## monoclinic Sn2Pt2PdNi in Pm, no. 6
PET-OMat-S (machine-learned potential) results
remark: doubtful: a label or description may not fit the structure that was computed
mixing energy relative to PdPtSn and NiPtSn in the P21/m structure: 21.83 meV atom⁻¹

## MoO3-II in P21/m, Ag substituting for Mo, 1 in 8
RS-DDH results
remark: doubtful
calculated max. energy gap near EF: 2.012 eV
calculated electronic gap between occupied and empty levels: 2.012 eV
net spin magnetic moment per cell: 1 μ_B
largest single-site spin moment (m_max): 1.769 μ_B
measured: undoped MoO3 (Pnma): band gap 2.9 eV (direct)

## monoclinic Cd2BaCs2Se4 in C2/m, no. 12
HSE06 results
smallest interatomic separation: 2.592 Å

## CaAuInGa in Cmc21
PET-OMat-S (machine-learned potential) results
lowest zone-center optical phonon frequency (negative if imaginary): 54.51 cm⁻¹

## Zr3CP in Cmcm, (100) surface, 6.9 Å film
vdW-DF3-opt2 results
work function φ: 3.57 eV

## orthorhombic Pd5RuGeSi2 in Amm2, no. 38, Ge_Pd⁰ defect (site 3 of 3), 36-atom supercell, elemental reference states
HSE06 results
remark: doubtful: it includes the strain energy of another functional's geometry
formation energy: 0.48 eV

## tetragonal CuPd6Nb in P4/mmm, no. 123, Cu_Pd⁰ defect (next to 4 Cu and 8 Pd), 32-atom supercell, elemental reference states
LDA results
remark: doubtful: it includes the strain energy of another functional's geometry
formation energy: 0.21 eV

## triclinic RuMo2Te4 in P-1, no. 2
r2SCAN results
remark: doubtful: the gap is so narrow that the bands may be inverted
electron effective mass m*: 0.30 m_0

## orthorhombic CaO2 in Immm, no. 71, (001) surface plane, thickness t = 9.1 Å
PBEsol results
EA: 2.06 eV

## monoclinic Al7Ti3 in C2/m, no. 12, (110) surface plane, thickness t = 3.7 Å
LDA results
average DOS within approximately ±0.2 eV of the Fermi level: 0.866 states/eV per atom

## PtAu5Zn2 in Pm, close pair
HSEsol results
average DOS within approximately ±0.4 eV of the Fermi level: 0.279 states/eV per atom

## hexagonal Bi5TiLa3 in P63/mcm, no. 193, K_La defect, 1/12 substitution
r²SCAN+SOC results
remark: doubtful
average DOS within approximately ±0.4 eV of the Fermi level: 0.368 states/eV per atom